DFT results

substitutional S on the C sublattice with added H, close to the interface of SiO2 on 4H-SiC(11-20) (2.2 Å into the 4H-SiC from interface 1) was studied in DFT-r2SCAN (remark: one site in one model; a metastable level in HSE06; the same calculation in HSE06 missed its lab check), where its 0/-1 trap level above the valence band edge of 4H-SiC equals 2.23 eV.